DFT results

formula, space group, case, functional, remark, result
WMo4S5Se5, Cm, "sheet, 1 layer", rev-vdW-DF2, doubtful, ionization energy 5.82 eV
Ca4Ag3Ge, R-3m, "Bi substituting for Ge, 1 in 4", DFT (LDA), -, substitution energy -0.54 eV